Computed values

Crystal	Space group	System	Method	Result
molybdenum (Mo)	Pm-3n, cubic	(001) slab, 5.6 Å film	r2SCAN+SOC	density of states within about 0.2 eV of the Fermi level 1.332 states/eV per atom
Fe4 Ni5 (100)	I4/mmm, tetragonal	7.5 Å film	HISS	density of states within about 0.2 eV of the Fermi level 0.190 states/eV per atom; spin polarisation near the Fermi level 39.32 %; largest spin moment on one atom 3.341 μB
Ti2 V4 W3 (10-11)	P-3m1, trigonal	10.2 Å film	DFT (PBEsol)	work function 3.67 eV
Nb1 Si8 W3	P4/mmm, tetragonal	-	r2SCAN-L	density of states within about 0.4 eV of the Fermi level 0.201 states/eV per atom